{"compound": "Na₂S₄O₆·2H₂O", "space_group": "No. 5", "method": "HSE06", "high-frequency dielectric constant": 2.47, "index of refraction": 1.57, "double refraction": 0.132, "sub-gap reflectivity R": 0.049, "electronic polarisability [Å³ per formula unit]": 18.8}
{"compound": "Y2CuO4", "space_group": "I4/mmm", "method": "HSE06", "high-frequency dielectric constant": 4.51, "index of refraction": 2.12, "double refraction": 0.276, "sub-gap reflectivity R": 0.129, "electronic polarisability [Å³ per formula unit]": 11.1}
{"compound": "Pt₃MnO₈", "space_group": "No. 166", "method": "HSE06", "high-frequency dielectric constant": 6.65, "index of refraction": 2.58, "double refraction": 1.144, "sub-gap reflectivity R": 0.195, "electronic polarisability [Å³ per formula unit]": 21.5}
{"compound": "C₂H₅KN₃O₃PS₂", "space_group": "No. 2", "method": "HSE06", "high-frequency dielectric constant": 2.82, "index of refraction": 1.68, "double refraction": 0.119, "sub-gap reflectivity R": 0.064, "electronic polarisability [Å³ per formula unit]": 19.7}
{"compound": "MnZn₄Se₅", "space_group": "No. 8", "method": "r2SCAN and PBEsol+U", "high-frequency dielectric constant": 7.13, "ionic permittivity": 2.98, "index of refraction": 2.67, "double refraction": 0.005, "sub-gap reflectivity R": 0.207, "electronic polarisability [Å³ per formula unit]": 37.2}
{"compound": "NH₄FePO₄·H₂O", "space_group": "No. 7", "method": "HSE06", "high-frequency dielectric constant": 2.62, "index of refraction": 1.62, "double refraction": 0.050, "sub-gap reflectivity R": 0.056, "electronic polarisability [Å³ per formula unit]": 9.88}
{"compound": "Mn2Al4Si5O18", "space_group": "Cccm", "measured": "refractive index = 1.537 (cordierite, single crystal, at 589 nm, least principal value)", "method": "HSE06", "high-frequency dielectric constant": 2.36, "index of refraction": 1.54, "double refraction": 0.025, "sub-gap reflectivity R": 0.045, "electronic polarisability [Å³ per formula unit]": 29.9}
{"compound": "BaSeO₃", "space_group": "No. 62", "method": "HSE06", "high-frequency dielectric constant": 3.08, "index of refraction": 1.76, "double refraction": 0.053, "sub-gap reflectivity R": 0.075, "electronic polarisability [Å³ per formula unit]": 8.56}
{"compound": "BaSiP2", "space_group": "I-42d", "method": "r2SCAN and r2SCAN+rVV10", "high-frequency dielectric constant": 9.07, "ionic permittivity": 5.72, "index of refraction": 3.01, "double refraction": 0.295, "sub-gap reflectivity R": 0.251, "electronic polarisability [Å³ per formula unit]": 17.0}
{"compound": "Cu₂BaSiSe₃S", "space_group": "No. 1", "method": "r2SCAN and r2SCAN+rVV10", "high-frequency dielectric constant": 6.39, "ionic permittivity": 7.10, "index of refraction": 2.53, "double refraction": 0.412, "sub-gap reflectivity R": 0.188, "electronic polarisability [Å³ per formula unit]": 29.4}
{"compound": "CrIn₂F₈", "space_group": "No. 12", "method": "r2SCAN+U and HSE06", "high-frequency dielectric constant": 2.32, "ionic permittivity": 3.87, "index of refraction": 1.52, "double refraction": 0.043, "sub-gap reflectivity R": 0.043, "electronic polarisability [Å³ per formula unit]": 10.7}
{"compound": "Sc₂ZnO₄", "space_group": "No. 227", "method": "HSE06", "high-frequency dielectric constant": 3.82, "index of refraction": 1.96, "double refraction": 0.000, "sub-gap reflectivity R": 0.104, "electronic polarisability [Å³ per formula unit]": 9.61}
{"compound": "Nb₂Sr₃O₈", "space_group": "No. 166", "method": "r²SCAN", "remark": "has imaginary modes", "high-frequency dielectric constant": 3.43, "index of refraction": 1.85, "double refraction": 0.031, "sub-gap reflectivity R": 0.089, "electronic polarisability [Å³ per formula unit]": 21.8, "highest polar LO phonon frequency [cm⁻¹]": 910}
{"compound": "CdBeS2", "space_group": "Pmc21", "method": "r²SCAN", "high-frequency dielectric constant": 5.31, "ionic permittivity": 3.46, "index of refraction": 2.30, "double refraction": 0.085, "sub-gap reflectivity R": 0.156, "electronic polarisability [Å³ per formula unit]": 10.8}
{"compound": "marcasite-type OsP₂", "space_group": "No. 58", "method": "HSE06", "high-frequency dielectric constant": 14.4, "index of refraction": 3.79, "double refraction": 0.271, "sub-gap reflectivity R": 0.339, "electronic polarisability [Å³ per formula unit]": 8.65}
{"compound": "Al₂Sr₂GeO₇", "space_group": "No. 4", "method": "HSE06", "high-frequency dielectric constant": 2.81, "index of refraction": 1.68, "double refraction": 0.003, "sub-gap reflectivity R": 0.064, "electronic polarisability [Å³ per formula unit]": 15.0}
{"compound": "WMg₂SrN₄", "space_group": "No. 31", "method": "HSE06", "high-frequency dielectric constant": 4.55, "index of refraction": 2.13, "double refraction": 0.033, "sub-gap reflectivity R": 0.131, "electronic polarisability [Å³ per formula unit]": 15.2}
{"compound": "BaH₄P₂O₄", "space_group": "No. 68", "method": "HSE06", "high-frequency dielectric constant": 2.60, "index of refraction": 1.61, "double refraction": 0.021, "sub-gap reflectivity R": 0.055, "electronic polarisability [Å³ per formula unit]": 12.0}
{"compound": "Ba2LuInSe5", "space_group": "Cmc21", "method": "HSE06", "high-frequency dielectric constant": 5.90, "index of refraction": 2.43, "double refraction": 0.083, "sub-gap reflectivity R": 0.174, "electronic polarisability [Å³ per formula unit]": 39.0}
{"compound": "MnK₂S₂", "space_group": "No. 72", "method": "r2SCAN+rVV10 and HSE06", "high-frequency dielectric constant": 3.53, "ionic permittivity": 3.24, "index of refraction": 1.88, "double refraction": 0.158, "sub-gap reflectivity R": 0.093, "electronic polarisability [Å³ per formula unit]": 14.3}
{"compound": "TlH₂PO₃", "space_group": "No. 33", "method": "r²SCAN", "high-frequency dielectric constant": 3.00, "ionic permittivity": 5.23, "index of refraction": 1.73, "double refraction": 0.022, "sub-gap reflectivity R": 0.072, "electronic polarisability [Å³ per formula unit]": 9.65}
{"compound": "AlIn₂P₃", "space_group": "No. 119", "method": "r²SCAN", "high-frequency dielectric constant": 8.73, "ionic permittivity": 2.69, "index of refraction": 2.95, "double refraction": 0.010, "sub-gap reflectivity R": 0.244, "electronic polarisability [Å³ per formula unit]": 24.6}
{"compound": "C₆H₆CuN₅", "space_group": "No. 59", "method": "r2SCAN and r2SCAN+rVV10", "high-frequency dielectric constant": 2.83, "ionic permittivity": 0.99, "index of refraction": 1.68, "double refraction": 0.173, "sub-gap reflectivity R": 0.065, "electronic polarisability [Å³ per formula unit]": 18.7}
{"compound": "SrAlGeH", "space_group": "P3m1", "method": "HSE06", "high-frequency dielectric constant": 11.2, "index of refraction": 3.34, "double refraction": 0.407, "sub-gap reflectivity R": 0.291, "electronic polarisability [Å³ per formula unit]": 14.3}
{"compound": "YLaS₃", "space_group": "No. 11", "method": "r²SCAN", "high-frequency dielectric constant": 6.63, "ionic permittivity": 12.7, "index of refraction": 2.57, "double refraction": 0.020, "sub-gap reflectivity R": 0.194, "electronic polarisability [Å³ per formula unit]": 18.6}
{"compound": "V₂ZrCaO₈", "space_group": "No. 119", "method": "r²SCAN", "high-frequency dielectric constant": 4.39, "ionic permittivity": 11.1, "index of refraction": 2.10, "double refraction": 0.224, "sub-gap reflectivity R": 0.125, "electronic polarisability [Å³ per formula unit]": 19.1}
{"compound": "Sn₂PdBa₃O₉", "space_group": "No. 164", "method": "r²SCAN", "high-frequency dielectric constant": 6.94, "ionic permittivity": 13.6, "index of refraction": 2.63, "double refraction": 0.003, "sub-gap reflectivity R": 0.202, "electronic polarisability [Å³ per formula unit]": 32.7}
{"compound": "TcBr₃", "space_group": "No. 59", "method": "r2SCAN+rVV10 and PBEsol+U", "high-frequency dielectric constant": 5.37, "ionic permittivity": 0.69, "index of refraction": 2.32, "double refraction": 0.584, "sub-gap reflectivity R": 0.158, "electronic polarisability [Å³ per formula unit]": 15.4}
{"compound": "BiY₃S₆", "space_group": "No. 11", "method": "HSE06", "high-frequency dielectric constant": 7.09, "index of refraction": 2.66, "double refraction": 0.158, "sub-gap reflectivity R": 0.206, "electronic polarisability [Å³ per formula unit]": 38.4}
{"compound": "MgCaSe₂", "space_group": "No. 166", "method": "r²SCAN", "high-frequency dielectric constant": 5.45, "ionic permittivity": 8.24, "index of refraction": 2.33, "double refraction": 0.009, "sub-gap reflectivity R": 0.160, "electronic polarisability [Å³ per formula unit]": 13.2}
{"compound": "ZnSe", "space_group": "No. 186", "measured": "ZnSe (F-43m): electronic permittivity = 5.7, refractive index = 2.42 (at 7000 nm)", "method": "r²SCAN", "high-frequency dielectric constant": 6.38, "ionic permittivity": 3.04, "index of refraction": 2.53, "double refraction": 0.002, "sub-gap reflectivity R": 0.187, "electronic polarisability [Å³ per formula unit]": 6.97}
{"compound": "Y₂BaO₄", "space_group": "No. 227", "method": "HSE06", "high-frequency dielectric constant": 3.45, "index of refraction": 1.86, "double refraction": 0.000, "sub-gap reflectivity R": 0.090, "electronic polarisability [Å³ per formula unit]": 13.2}